- vapor-phase oxidative addition (OA) step Ir(CH2CHCH2)(CO)2 + SiH4 → IrH(CH2CHCH2)(SiH3)(CO)2: PW6B95-D3(BJ)//ωB97X-D3(BJ) (remark: the same calculation in ωB97M-V missed its lab check on transition metals' reaction enthalpies) Δ_rH(298 K) -61.1 kJ mol⁻¹